Relaxed structures from a DFT study of Sb on Ga's site in Ga7AlAs8 (F-43m)

They can include metastable forms and reference structures, such as a clean host or a free molecule. Learned potentials proposed many of the starting structures, and made any amorphous part.

A periodic cell (Al4As32Ga27Sb, charge +2), relaxed in r2SCAN:
64
Lattice="0 11.3396 0 -11.3396 0 0 0 0 11.3396" pbc="T T T"
Ga -8.452 2.889 0.041
Ga -5.667 5.671 0.005
Al -0.006 5.664 0.001
Al -5.676 11.334 0.001
Ga -2.882 8.457 0.064
As -7.075 1.419 1.413
As -9.921 4.266 1.413
As -4.255 4.252 1.423
As -7.088 7.083 1.421
As -1.427 7.059 1.424
As -4.281 9.912 1.423
As -1.516 1.488 1.51
As -9.853 9.825 1.509
Ga -5.672 2.84 2.837
Ga -8.499 5.667 2.836
Ga -2.852 5.664 2.85
Ga -5.677 8.489 2.849
Ga -8.47 0.049 2.871
Ga -11.291 2.871 2.871
Ga -0.068 8.455 2.88
Ga -2.884 11.271 2.878
As -7.083 4.256 4.245
As -9.929 1.411 4.271
As -4.257 1.423 4.252
As -1.424 4.251 4.253
As -9.916 7.081 4.252
As -4.268 7.073 4.262
As -7.089 9.916 4.253
As -1.43 9.911 4.276
Ga -8.497 2.842 5.654
Ga -2.842 2.84 5.667
Al -5.679 5.661 5.675
Ga -0.01 5.673 5.665
Ga -8.5 8.498 5.667
Ga -2.854 8.486 5.673
Ga -5.668 11.331 5.665
Al -0.007 11.333 5.67
As -7.071 1.437 7.069
As -1.418 1.419 7.068
As -9.903 4.267 7.068
As -4.25 4.255 7.079
As -7.084 7.091 7.079
As -1.426 7.084 7.087
As -9.921 9.922 7.068
As -4.256 9.915 7.086
Ga -0.047 2.889 8.444
Ga -8.45 11.292 8.444
Ga -2.874 0.05 8.464
Ga -5.659 2.844 8.495
Ga -8.498 5.682 8.493
Ga -2.842 5.667 8.496
Ga -11.29 8.465 8.464
Ga -5.672 8.498 8.496
As -9.811 1.528 9.804
As -4.275 1.411 9.924
As -7.074 4.268 9.901
As -1.418 4.265 9.916
As -9.928 7.065 9.924
As -4.256 7.084 9.913
As -1.512 9.828 9.85
As -7.074 9.921 9.915
Sb -11.32 0.021 11.319
Ga -2.877 2.872 11.285
Ga -8.468 8.464 11.286

A periodic cell (Al4As32Ga27Sb), relaxed in r2SCAN with forces of up to 0.10 eV/Å left:
64
Lattice="0 11.3396 0 -11.3396 0 0 0 0 11.3396" pbc="T T T"
Ga -8.559 2.797 0.03
Ga -5.725 5.629 0.012
Sb -0.288 11.072 0.283
As -7.061 1.437 1.415
As -9.916 4.293 1.417
As -4.275 4.307 1.43
As -7.044 7.079 1.433
As -1.394 7.144 1.39
As -4.208 9.958 1.388
As -1.563 1.728 1.559
As -9.626 9.791 1.553
Ga -5.664 2.86 2.845
Ga -8.492 5.69 2.845
Ga -2.818 5.727 2.813
Ga -5.624 8.538 2.816
Ga -8.406 0.044 2.9
Ga -2.856 0.074 2.852
Ga -11.311 2.95 2.902
Ga -11.275 8.494 2.853
As -9.919 1.435 4.247
As -4.251 7.101 4.247
As -1.392 9.958 4.203
As -4.303 1.427 4.299
As -7.091 4.262 4.262
As -1.436 4.307 4.272
As -9.926 7.047 4.302
As -7.049 9.919 4.27
Ga -2.821 8.539 5.619
Al 0 0.013 5.652
Ga -8.508 2.843 5.681
Ga -2.85 2.859 5.66
Ga -0.015 5.629 5.721
Al -5.671 5.682 5.667
Ga -8.493 8.502 5.659
Ga -5.722 11.338 5.717
As -1.439 7.079 7.039
As -4.276 9.919 7.044
As -7.136 1.42 7.132
As -1.419 1.437 7.057
As -9.932 4.213 7.134
As -4.267 4.262 7.087
As -7.091 7.085 7.087
As -9.917 9.93 7.056
Ga -2.902 0.043 8.4
Ga -11.311 8.442 8.398
Ga -5.685 2.842 8.505
Ga -8.508 5.664 8.504
Ga -2.85 5.691 8.489
Ga -5.664 8.502 8.488
Ga -8.554 11.316 8.549
Ga -0.035 2.796 8.555
As -1.557 9.79 9.623
As -4.249 1.435 9.914
As -7.137 4.213 9.928
As -1.421 4.294 9.911
As -4.306 7.048 9.922
As -9.918 7.099 9.912
As -7.061 9.931 9.912
As -10.031 1.317 10.026
Al -5.657 0.014 11.334
Ga -2.904 2.95 11.306
Al 0 5.696 11.335
Ga -8.404 8.443 11.305
Ga -2.858 8.494 11.271

A periodic cell (Al4As32Ga27Sb, charge +2), relaxed in r2SCAN:
64
Lattice="0 11.3396 0 -11.3396 0 0 0 0 11.3396" pbc="T T T"
As -1.513 1.326 1.344
As -9.795 4.363 1.301
As -7.069 1.423 1.414
As -4.26 4.257 1.412
As -7.067 7.109 1.395
As -1.41 7.104 1.414
As -9.914 9.909 1.411
As -4.245 9.922 1.404
Ga -5.663 2.838 2.829
Sb -11.32 2.858 2.811
Ga -2.871 5.717 2.788
Ga -11.336 8.509 2.829
Ga -5.657 8.511 2.838
Ga -8.463 11.306 2.787
Ga -8.443 5.73 2.877
Ga -2.879 11.293 2.9
As -7.069 4.253 4.244
As -9.855 1.322 4.345
As -4.284 1.405 4.261
As -1.514 4.323 4.345
As -9.923 7.101 4.25
As -4.263 7.082 4.262
As -7.085 9.919 4.255
As -1.422 9.894 4.255
Ga -2.881 2.766 5.715
Ga -8.463 2.88 5.7
Ga -11.295 5.709 5.708
Al -5.673 5.669 5.676
Ga -8.496 8.503 5.671
Ga -2.848 8.495 5.675
Ga -5.679 11.323 5.686
Al -0.066 11.291 5.716
As -7.085 1.415 7.092
As -1.421 1.412 7.112
As -9.915 4.256 7.098
As -4.246 4.264 7.085
As -7.078 7.095 7.08
As -1.422 7.092 7.092
As -9.905 9.926 7.081
As -4.251 9.917 7.091
Ga -11.336 2.839 8.498
Ga -5.657 2.83 8.497
Ga -8.493 5.688 8.493
Ga -2.836 5.678 8.505
Ga -11.336 8.512 8.497
Ga -5.668 8.505 8.502
Ga -8.495 11.335 8.504
Ga -2.847 11.333 8.512
As -9.923 1.417 9.904
As -4.263 1.405 9.926
As -7.068 4.274 9.899
As -1.411 4.255 9.903
As -9.909 7.096 9.911
As -4.25 7.093 9.917
As -7.077 9.926 9.912
As -1.422 9.919 9.917
Ga -8.443 2.788 11.274
Ga -2.873 2.882 11.289
Ga -5.66 5.68 11.328
Al -0.042 5.716 11.291
Ga -8.492 8.514 11.319
Ga -2.835 8.503 11.331
Ga -11.293 11.302 11.3
Al -5.672 11.331 11.338

A periodic cell (Al4As32Ga27Sb), relaxed in r2SCAN:
64
Lattice="0 11.3396 0 -11.3396 0 0 0 0 11.3396" pbc="T T T"
Ga -8.548 2.814 0.039
Al -0.036 5.625 0.042
As -1.548 1.287 1.112
As -7.045 1.426 1.392
As -4.233 4.271 1.396
As -7.126 7.046 1.416
As -1.41 7.128 1.4
As -9.898 9.94 1.399
As -4.295 9.878 1.41
As -10.027 4.155 1.515
Ga -5.641 2.846 2.821
Ga -2.896 5.79 2.797
Ga -11.325 8.532 2.822
Ga -5.704 8.454 2.841
Ga -8.382 11.286 2.796
Ga -2.85 11.326 2.756
Ga -8.547 5.628 2.854
Sb -0.269 2.556 3.114
As -4.197 1.447 4.222
As -7.043 4.275 4.242
As -9.906 7.122 4.247
As -1.385 9.98 4.215
As -4.267 7.13 4.271
As -7.031 9.905 4.257
As -9.611 1.266 4.4
As -1.55 4.56 4.382
Ga -5.618 0.024 5.642
Ga -2.804 8.557 5.636
Ga -8.381 2.87 5.72
Ga -2.849 2.913 5.682
Al -5.657 5.69 5.683
Ga -11.302 5.781 5.731
Ga -8.486 8.527 5.674
Al -11.273 11.322 5.684
As -1.384 1.452 7.027
As -7.029 1.411 7.101
As -9.897 4.268 7.067
As -4.297 4.259 7.129
As -7.086 7.095 7.09
As -1.425 7.139 7.1
As -9.924 9.879 7.128
As -4.234 9.936 7.072
Ga -2.804 0.031 8.45
Ga -11.326 2.846 8.474
Ga -8.5 5.679 8.514
Ga -2.84 5.689 8.483
Ga -5.66 8.515 8.493
Ga -8.486 11.334 8.478
Ga -5.703 2.826 8.555
Ga 0.001 8.455 8.553
As -9.906 1.421 9.884
As -4.267 1.395 9.879
As -1.41 4.268 9.88
As -4.256 7.091 9.916
As -7.086 9.918 9.912
As -1.424 9.908 9.869
As -7.127 4.251 9.961
As -9.927 7.035 9.974
Ga -2.894 2.87 11.218
Ga -11.302 11.278 11.226
Ga -5.679 5.675 11.332
Ga -8.499 8.494 11.33
Ga -2.84 8.524 11.317
Al -5.657 11.323 11.319

A periodic cell (Al4As32Ga27Sb, charge +1, atomic moments summing to 0.6 μB), relaxed in r2SCAN with forces of up to 0.11 eV/Å left:
64
Lattice="0 11.3396 0 -11.3396 0 0 0 0 11.3396" pbc="T T T"
As -1.533 1.306 1.248
As -9.842 4.323 1.343
As -7.065 1.422 1.41
As -4.253 4.26 1.409
As -7.083 7.093 1.405
As -1.413 7.11 1.409
As -9.912 9.917 1.41
As -4.266 9.906 1.414
Ga -5.657 2.839 2.829
Ga -2.883 5.74 2.795
Ga -11.335 8.515 2.829
Ga -5.673 8.493 2.846
Ga -8.438 11.295 2.799
Ga -2.866 11.31 2.845
Sb -0.039 2.791 2.876
Ga -8.471 5.704 2.868
As -4.251 1.419 4.25
As -7.065 4.257 4.246
As -1.41 9.929 4.242
As -9.919 7.106 4.253
As -4.265 7.097 4.266
As -7.067 9.912 4.259
As -9.755 1.293 4.375
As -1.533 4.419 4.361
Ga -2.866 2.823 5.699
Ga -8.439 2.869 5.713
Ga -11.304 5.73 5.718
Al -5.667 5.67 5.678
Ga -8.496 8.511 5.675
Ga -2.832 8.514 5.66
Ga -5.66 11.337 5.671
Al -0.013 11.303 5.705
As -7.067 1.409 7.095
As -1.41 1.426 7.079
As -9.912 4.258 7.09
As -4.267 4.254 7.102
As -7.081 7.092 7.084
As -1.426 7.108 7.094
As -9.918 9.904 7.102
As -4.244 9.923 7.085
Ga -2.832 0.008 8.494
Ga -11.336 2.839 8.493
Ga -5.673 2.821 8.514
Ga -8.497 5.684 8.503
Ga -2.841 5.677 8.495
Ga -5.665 8.508 8.5
Ga -0.003 8.491 8.516
Ga -8.497 11.331 8.495
As -9.919 1.415 9.9
As -4.266 1.401 9.91
As -7.082 4.263 9.914
As -1.414 4.26 9.898
As -9.919 7.079 9.929
As -4.253 7.089 9.919
As -7.081 9.924 9.915
As -1.426 9.913 9.899
Ga -8.47 2.799 11.302
Ga -2.883 2.873 11.267
Ga -5.67 5.676 11.331
Al -0.036 5.691 11.317
Ga -8.496 8.505 11.324
Ga -2.841 8.513 11.331
Ga -11.304 11.289 11.277
Al -5.666 11.328 11.338

A periodic cell (Al4As32Ga27Sb), relaxed in r2SCAN with forces of up to 0.29 eV/Å left:
64
Lattice="0 11.3396 0 -11.3396 0 0 0 0 11.3396" pbc="T T T"
Ga -8.575 2.78 0.02
Ga -5.735 5.621 0.002
Sb -0.365 10.998 0.336
As -7.065 1.437 1.411
As -9.923 4.289 1.41
As -4.282 4.301 1.421
As -7.06 7.071 1.423
As -1.405 7.138 1.38
As -4.225 9.953 1.383
As -1.57 1.716 1.553
As -9.638 9.786 1.55
Ga -2.876 0.07 2.849
Ga -5.669 2.86 2.84
Ga -8.501 5.682 2.842
Ga -2.827 5.723 2.804
Ga -11.288 8.486 2.85
Ga -5.64 8.528 2.803
Ga -8.412 0.046 2.895
Ga -11.318 2.948 2.894
As -9.927 1.433 4.24
As -4.261 7.098 4.236
As -1.406 9.955 4.198
As -4.318 1.423 4.297
As -7.097 4.258 4.257
As -1.449 4.301 4.265
As -9.933 7.04 4.297
As -7.058 9.912 4.262
Al -0.009 0.008 5.644
Ga -2.828 8.53 5.612
Ga -8.515 2.84 5.676
Ga -2.863 2.856 5.655
Ga -0.025 5.619 5.714
Al -5.679 5.68 5.657
Ga -8.499 8.496 5.653
Ga -5.735 11.333 5.714
As -1.427 1.436 7.045
As -1.449 7.069 7.033
As -9.923 9.928 7.046
As -4.281 9.914 7.035
As -7.151 1.413 7.131
As -9.94 4.206 7.129
As -4.283 4.256 7.079
As -7.098 7.08 7.08
Ga -2.908 0.043 8.389
Ga -11.316 8.438 8.384
Ga -5.699 2.837 8.5
Ga -8.516 5.66 8.497
Ga -2.862 5.679 8.479
Ga -5.67 8.497 8.478
Ga -0.037 2.782 8.555
Ga -8.575 11.318 8.556
As -1.571 9.78 9.616
As -4.257 1.43 9.906
As -7.152 4.206 9.923
As -1.427 4.29 9.902
As -4.317 7.039 9.912
As -9.926 7.097 9.904
As -7.066 9.926 9.9
As -10.069 1.288 10.048
Al -5.668 0.01 11.326
Ga -2.909 2.945 11.295
Al -0.008 5.691 11.328
Ga -8.411 8.442 11.292
Ga -2.875 8.486 11.267

A periodic cell (Al8As64Ga55Sb, charge +2), relaxed in r2SCAN:
128
Lattice="-11.3396 0 11.3396 0 11.3396 11.3396 -11.3396 11.3396 0" pbc="T T T"
As -4.262 4.26 1.432
As -7.076 7.074 1.433
As -1.513 1.513 1.514
As -9.826 9.824 1.511
As -4.262 1.428 4.262
As -7.085 4.253 4.255
As -1.432 4.261 4.263
As -9.911 7.077 4.263
As -4.256 7.082 4.257
As -12.759 9.92 4.278
As -7.078 9.907 4.263
As -9.922 12.758 4.278
Al -5.671 5.667 5.671
Ga -8.509 8.507 5.687
Al -11.34 11.338 5.691
Ga -14.171 14.168 5.686
As -7.077 1.428 7.077
As -9.911 4.26 7.08
As -4.255 4.253 7.086
As -12.758 7.087 7.089
As -7.085 7.083 7.085
As -1.432 7.074 7.076
As -15.593 9.921 7.091
As -9.924 9.923 7.095
As -4.262 9.908 7.079
As -12.755 12.754 7.094
As -7.09 12.756 7.089
As -9.923 15.59 7.092
Ga -8.51 5.684 8.509
Ga -11.344 8.507 8.508
Ga -5.687 8.507 8.51
Ga -14.174 11.337 8.508
Ga -8.509 11.341 8.509
Ga -16.994 14.17 8.509
Ga -11.339 14.171 8.509
Ga -14.172 16.992 8.509
As -9.829 1.506 9.831
As -1.51 9.824 9.827
As -12.759 4.276 9.921
As -7.079 4.261 9.91
As -15.593 7.088 9.925
As -9.925 7.093 9.925
As -4.263 7.077 9.911
As -18.405 9.922 9.924
As -12.758 9.923 9.924
As -7.095 9.923 9.924
As -15.587 12.755 9.926
As -9.925 12.755 9.925
As -4.278 12.758 9.92
As -12.757 15.586 9.925
As -7.092 15.59 9.922
As -9.924 18.403 9.924
Al -11.341 5.69 11.34
Ga -14.173 8.507 11.338
Ga -8.508 8.507 11.343
Al -16.991 11.34 11.342
Ga -11.341 11.338 11.341
Al -5.691 11.338 11.339
Ga -14.173 14.171 11.344
Ga -8.509 14.171 11.339
Al -11.342 16.989 11.342
Sb -11.343 22.675 11.343
Ga -19.794 14.226 11.395
Ga -17.01 17.008 11.353
Ga -14.228 19.792 11.395
As -9.922 4.276 12.758
As -12.756 7.093 12.755
As -7.09 7.087 12.757
As -15.587 9.924 12.757
As -9.924 9.922 12.758
As -4.278 9.92 12.759
As -18.406 12.757 12.759
As -12.757 12.755 12.757
As -7.094 12.754 12.755
As -15.593 15.59 12.759
As -9.925 15.586 12.757
As -12.759 18.404 12.759
Ga -14.171 5.685 14.171
Ga -16.993 8.507 14.172
Ga -11.339 8.507 14.173
Ga -14.174 11.342 14.173
Ga -8.508 11.337 14.173
Ga -19.793 11.393 14.229
Ga -22.624 14.226 14.227
Ga -17.002 14.186 14.189
Ga -11.344 14.172 14.172
Ga -5.686 14.168 14.171
Ga -19.834 17.019 14.187
Ga -14.188 17 14.188
Ga -8.509 16.992 14.173
Ga -17.021 19.832 14.187
Ga -11.395 19.792 14.229
Ga -14.227 22.621 14.226
As -9.925 7.088 15.592
As -12.758 9.924 15.586
As -7.091 9.921 15.592
As -15.594 12.756 15.592
As -9.926 12.755 15.587
As -18.424 15.598 15.596
As -12.759 15.59 15.592
As -15.597 18.425 15.596
Ga -14.172 8.507 16.993
Ga -17.011 11.35 17.011
Al -11.343 11.34 16.989
Ga -19.832 14.188 17.02
Ga -14.19 14.187 17
Ga -8.509 14.169 16.995
Ga -22.666 17.007 17.01
Al -17.011 17.012 17.01
Ga -11.353 17.008 17.01
Ga -19.836 19.832 17.001
Ga -14.188 19.832 17.021
Ga -17.009 22.664 17.009
As -9.924 9.922 18.403
As -12.761 12.759 18.404
As -15.597 15.598 18.423
As -18.424 18.425 18.423
Ga -14.227 11.393 19.794
Ga -17.021 14.188 19.831
Ga -11.395 14.224 19.795
Ga -19.834 17.003 19.833
Ga -14.189 17.02 19.833
Ga -22.624 19.788 19.789
Ga -17.003 19.832 19.836
Ga -19.792 22.623 19.791
Ga -14.226 14.225 22.624
Ga -19.789 19.788 22.626
Ga -17.01 17.006 22.667

A periodic cell (Al8As64Ga55Sb), relaxed in r2SCAN:
128
Lattice="-11.3396 0 11.3396 0 11.3396 11.3396 -11.3396 11.3396 0" pbc="T T T"
As -4.275 4.278 1.416
As -7.071 7.077 1.417
As -1.579 1.594 1.582
As -9.774 9.779 1.565
Ga -8.503 5.672 2.831
As -7.084 4.259 4.249
As -4.271 1.424 4.27
As -1.419 4.278 4.273
As -9.918 7.077 4.263
As -4.254 7.09 4.25
As -12.756 9.925 4.254
As -7.069 9.926 4.265
As -9.923 12.758 4.256
Ga -5.668 0 5.668
Ga -8.502 2.84 5.662
Ga -2.834 2.838 5.672
Ga -11.336 5.678 5.659
Al -5.668 5.673 5.666
Ga -14.175 8.503 5.67
Ga -8.505 8.51 5.668
Al -11.341 11.341 5.671
Ga -8.504 14.178 5.673
As -7.065 1.424 7.064
As -9.919 4.28 7.059
As -4.252 4.258 7.082
As -12.755 7.09 7.083
As -7.084 7.092 7.079
As -1.419 7.071 7.063
As -15.591 9.925 7.084
As -9.924 9.926 7.084
As -4.273 9.924 7.061
As -12.755 12.758 7.085
As -7.088 12.759 7.088
As -9.923 15.595 7.089
Ga -5.663 2.839 8.501
Ga -14.175 5.674 8.501
Ga -8.5 5.677 8.498
Ga -2.834 5.671 8.5
Ga -11.336 8.504 8.503
Ga -5.673 8.509 8.501
Ga -14.173 11.342 8.503
Ga -8.505 11.338 8.505
Ga -11.341 14.177 8.505
Ga -5.67 14.175 8.506
Ga -8.503 17.01 8.504
As -9.75 1.601 9.752
As -1.583 9.759 9.756
As -12.756 4.262 9.918
As -7.062 4.28 9.917
As -15.593 7.091 9.919
As -9.92 7.086 9.921
As -4.271 7.071 9.916
As -18.422 9.925 9.92
As -12.754 9.923 9.921
As -7.085 9.925 9.924
As -15.59 12.76 9.919
As -9.92 12.76 9.922
As -4.255 12.755 9.923
As -12.755 15.6 9.92
As -7.089 15.594 9.923
As -9.924 18.428 9.922
Sb -11.344 0.028 11.323
Ga -17.015 5.678 11.337
Al -11.335 5.672 11.337
Ga -5.663 5.674 11.337
Ga -14.171 8.504 11.338
Ga -8.501 8.502 11.339
Al -17.003 11.342 11.333
Ga -11.337 11.341 11.338
Al -5.67 11.338 11.341
Ga -19.795 14.227 11.349
Ga -14.17 14.178 11.333
Ga -8.504 14.176 11.343
Al -11.338 17.01 11.337
Ga -14.217 19.802 11.344
As -9.916 4.264 12.76
As -12.751 7.087 12.753
As -7.082 7.088 12.759
As -15.59 9.928 12.75
As -9.919 9.923 12.755
As -4.253 9.922 12.757
As -18.418 12.759 12.751
As -12.754 12.761 12.755
As -7.085 12.755 12.755
As -15.587 15.595 12.752
As -9.923 15.6 12.754
As -12.754 18.427 12.752
Ga -14.174 5.677 14.171
Ga -17.004 8.511 14.17
Ga -11.335 8.503 14.174
Ga -14.17 11.34 14.171
Ga -8.501 11.34 14.175
Ga -19.803 11.353 14.21
Ga -22.667 14.225 14.219
Ga -17.003 14.179 14.172
Ga -11.333 14.177 14.172
Ga -5.674 14.178 14.171
Ga -19.835 17.013 14.18
Ga -14.172 17.009 14.173
Ga -17.005 19.84 14.178
Ga -11.348 19.809 14.21
Ga -14.215 22.672 14.216
As -9.916 7.09 15.595
As -12.751 9.926 15.59
As -7.082 9.922 15.592
As -15.588 12.761 15.587
As -9.92 12.758 15.591
As -18.42 15.592 15.596
As -12.753 15.595 15.588
As -15.588 18.422 15.594
Ga -11.337 5.674 17.01
Ga -14.173 8.509 17.001
Ga -17.01 11.345 17.003
Al -11.333 11.339 17.005
Ga -14.17 14.176 17.006
Al -17.004 17.006 17.011
Ga -19.835 19.842 17.009
As -9.919 9.922 18.422
As -12.751 12.756 18.42
As -15.59 15.59 18.427
As -18.422 18.422 18.426
Ga -11.333 8.465 19.799
Ga -14.216 11.346 19.797
Ga -11.346 14.225 19.794
Ga -17.006 19.844 19.838
Ga -19.8 22.672 19.8
Ga -14.218 14.223 22.668
Ga -19.805 19.811 22.669

A periodic cell (Al8As64Ga55Sb, charge +1, atomic moments summing to 0.6 μB), relaxed in r2SCAN:
128
Lattice="-11.3396 0 11.3396 0 11.3396 11.3396 -11.3396 11.3396 0" pbc="T T T"
As -4.274 4.278 1.429
As -7.076 7.079 1.424
As -9.801 9.799 1.536
As -1.569 1.565 1.572
As -4.275 1.43 4.274
As -7.088 4.26 4.254
As -1.429 4.277 4.273
As -9.914 7.077 4.265
As -4.259 7.089 4.256
As -12.76 9.921 4.267
As -7.075 9.916 4.264
As -9.922 12.759 4.267
Al -5.672 5.672 5.67
Ga -8.506 8.509 5.678
Al -11.339 11.339 5.68
Ga -14.174 14.177 5.683
As -7.071 1.428 7.07
As -9.912 4.273 7.069
As -4.255 4.259 7.086
As -12.752 7.087 7.091
As -7.085 7.089 7.083
As -1.426 7.076 7.072
As -15.587 9.926 7.09
As -9.923 9.924 7.089
As -4.269 9.915 7.07
As -12.755 12.757 7.086
As -7.088 12.756 7.09
As -9.923 15.589 7.088
Ga -8.505 5.683 8.504
Ga -11.337 8.508 8.508
Ga -5.68 8.508 8.504
Ga -14.17 11.343 8.508
Ga -8.506 11.34 8.506
Ga -16.999 14.176 8.505
Ga -11.34 14.173 8.506
Ga -14.172 17.002 8.506
As -9.774 1.556 9.776
As -1.543 9.789 9.793
As -12.754 4.261 9.925
As -7.071 4.273 9.912
As -15.586 7.087 9.927
As -9.923 7.089 9.923
As -4.269 7.074 9.912
As -18.407 9.919 9.917
As -12.755 9.925 9.923
As -7.088 9.924 9.923
As -15.592 12.758 9.922
As -9.922 12.759 9.922
As -4.263 12.757 9.924
As -12.755 15.593 9.923
As -7.086 15.588 9.923
As -9.917 18.408 9.916
Sb -11.343 0.02 11.337
Al -11.338 5.68 11.339
Ga -14.17 8.509 11.341
Ga -8.508 8.509 11.338
Al -16.997 11.339 11.338
Ga -11.339 11.343 11.338
Al -5.679 11.339 11.339
Ga -14.171 14.173 11.338
Ga -8.506 14.173 11.34
Ga -17.008 17.011 11.345
Al -11.338 17 11.338
Ga -19.791 14.224 11.367
Ga -14.222 19.794 11.37
As -9.923 4.261 12.756
As -12.755 7.087 12.755
As -7.09 7.088 12.752
As -15.591 9.924 12.756
As -9.924 9.925 12.755
As -4.265 9.921 12.759
As -18.41 12.758 12.756
As -12.755 12.757 12.756
As -7.086 12.757 12.755
As -15.59 15.589 12.754
As -9.923 15.593 12.755
As -12.759 18.41 12.758
Ga -14.176 5.686 14.175
Ga -17.001 8.509 14.173
Ga -11.341 8.509 14.169
Ga -14.171 11.338 14.17
Ga -8.508 11.343 14.17
Ga -19.8 11.373 14.217
Ga -22.653 14.229 14.231
Ga -17.001 14.181 14.182
Ga -11.337 14.173 14.171
Ga -5.683 14.178 14.174
Ga -19.839 17.014 14.178
Ga -14.181 17 14.182
Ga -8.507 17.003 14.171
Ga -17.017 19.836 14.18
Ga -11.373 19.799 14.219
Ga -14.231 22.652 14.232
As -9.927 7.088 15.586
As -12.756 9.924 15.591
As -7.089 9.927 15.587
As -15.589 12.753 15.589
As -9.923 12.758 15.591
As -18.424 15.595 15.591
As -12.754 15.589 15.591
As -15.593 18.425 15.593
Ga -14.175 8.508 16.999
Ga -17.011 11.348 17.007
Al -11.337 11.339 16.997
Ga -19.835 14.182 17.015
Ga -14.18 14.18 17.003
Ga -8.506 14.177 16.998
Ga -22.672 17.013 17.012
Al -17.007 17.009 17.007
Ga -11.345 17.012 17.006
Ga -19.835 19.834 16.996
Ga -14.18 19.835 17.019
Ga -17.011 22.673 17.011
As -9.917 9.918 18.408
As -12.755 12.755 18.413
As -15.59 15.594 18.425
As -18.422 18.425 18.422
Ga -14.221 11.368 19.796
Ga -17.011 14.18 19.837
Ga -11.365 14.224 19.792
Ga -19.832 16.999 19.833
Ga -14.177 17.012 19.84
Ga -22.644 19.794 19.794
Ga -16.996 19.833 19.836
Ga -19.79 22.645 19.79
Ga -19.798 19.799 22.642
Ga -14.23 14.229 22.656
Ga -17.014 17.015 22.672

A periodic cell (Al8As64Ga55Sb), relaxed in r2SCAN:
128
Lattice="-11.3396 0 11.3396 0 11.3396 11.3396 -11.3396 11.3396 0" pbc="T T T"
Ga -2.876 2.867 0.027
As -4.284 4.287 1.421
As -7.096 7.094 1.416
As -9.87 9.835 1.471
As -1.641 1.56 1.67
Ga -5.677 2.844 2.836
Ga -2.841 5.681 2.839
Ga -0.012 2.878 2.889
As -9.924 7.094 4.244
As -7.091 9.929 4.249
As -4.284 1.432 4.281
As -7.089 4.264 4.253
As -1.424 4.287 4.28
As -4.26 7.097 4.253
As -12.765 9.918 4.273
As -9.931 12.758 4.255
Ga -5.671 0.014 5.663
Ga -8.505 2.842 5.664
Ga -2.837 2.844 5.673
Ga -11.343 5.688 5.656
Al -5.674 5.682 5.669
Ga -8.51 8.512 5.669
Al -11.347 11.345 5.676
Ga -8.504 14.173 5.668
As -7.053 1.429 7.05
As -9.922 4.289 7.053
As -4.257 4.264 7.082
As -12.761 7.077 7.096
As -7.09 7.098 7.083
As -1.423 7.081 7.078
As -15.598 9.92 7.079
As -9.929 9.925 7.083
As -4.265 9.926 7.075
As -12.763 12.76 7.086
As -7.087 12.756 7.09
As -9.925 15.592 7.079
Ga -5.665 2.842 8.5
Ga -11.311 2.866 8.462
Ga -8.505 5.68 8.5
Ga -11.341 8.505 8.504
Ga -5.674 8.511 8.505
Ga -14.18 11.336 8.498
Ga -8.506 11.335 8.505
Ga -2.848 11.336 8.49
Ga -11.34 14.174 8.5
Ga -5.658 14.166 8.509
Ga -14.173 17.006 8.504
Ga -8.495 16.992 8.496
As -9.657 1.571 9.689
As -1.517 9.758 9.824
As -12.74 4.224 9.937
As -7.054 4.291 9.915
As -15.585 7.076 9.918
As -9.924 7.087 9.922
As -4.259 7.081 9.915
As -18.408 9.915 9.911
As -12.76 9.922 9.921
As -7.086 9.924 9.927
As -4.243 12.75 9.936
As -15.592 12.758 9.915
As -9.922 12.757 9.92
As -12.756 15.59 9.92
As -7.079 15.586 9.922
As -9.917 18.404 9.916
Sb -11.381 0.134 11.296
Ga -8.445 2.881 11.322
Ga -17.021 5.688 11.339
Al -11.338 5.669 11.338
Ga -5.665 5.688 11.335
Ga -14.176 8.501 11.339
Ga -8.506 8.504 11.341
Al -17.007 11.343 11.33
Ga -11.342 11.341 11.339
Al -5.675 11.342 11.344
Ga -14.177 14.173 11.337
Ga -8.502 14.173 11.339
Al -11.341 17 11.337
Ga -14.216 19.796 11.367
As -9.932 4.232 12.743
As -15.597 9.925 12.748
As -18.425 12.758 12.746
As -12.756 7.084 12.755
As -7.095 7.08 12.76
As -9.925 9.923 12.757
As -4.269 9.917 12.762
As -12.76 12.755 12.758
As -7.087 12.758 12.76
As -15.599 15.589 12.752
As -9.924 15.59 12.752
As -12.763 18.402 12.759
Ga -17.011 8.512 14.169
Ga -11.341 8.502 14.175
Ga -14.176 11.332 14.175
Ga -8.501 11.335 14.176
Ga -19.838 11.357 14.179
Ga -17.011 14.171 14.172
Ga -11.338 14.172 14.175
Ga -19.851 16.99 14.166
Ga -14.183 16.99 14.181
Ga -8.51 17.008 14.17
Ga -17.02 19.833 14.18
Ga -11.375 19.821 14.194
Ga -14.26 22.651 14.262
As -9.918 7.078 15.584
As -12.751 9.924 15.595
As -7.083 9.918 15.594
As -15.591 12.755 15.592
As -9.918 12.756 15.591
As -18.425 15.586 15.594
As -12.756 15.585 15.597
As -15.594 18.417 15.594
Ga -11.342 5.685 17.012
Ga -14.175 8.51 17.006
Ga -17.015 11.345 17.004
Al -11.332 11.342 17.006
Ga -14.17 14.165 17.018
Al -17.008 17.005 17.008
Ga -19.838 19.833 16.998
Ga -14.181 19.832 17.021
As -9.914 9.915 18.41
As -12.743 12.75 18.435
As -15.593 15.586 18.426
As -18.425 18.417 18.424
Ga -22.651 19.797 19.805
Ga -16.997 19.831 19.836
Ga -19.755 22.652 19.757
Ga -14.164 16.984 19.855
Ga -19.826 19.823 22.646
